Ta3Mo3Ge2Si in P-62m
functional: HSE06
formation energy from the elements: -0.51 eV atom⁻¹

ordered MgSnP$_{1.5}$As$_{0.5}$ in C2, No. 5
functional: PBEsol+D3(BJ)
formation energy from the elements: -0.25 eV atom⁻¹

Sr$_{2}$AlNbO$_{6}$ in I4/m, No. 87
functional: r²SCAN
remark: doubtful
formation energy from the elements: -3.35 eV atom⁻¹

LaCuSnS$_{3}$ in Ama2, No. 40
functional: PET-OMat-S (machine-learned potential)
formation energy from the elements: -1.09 eV atom⁻¹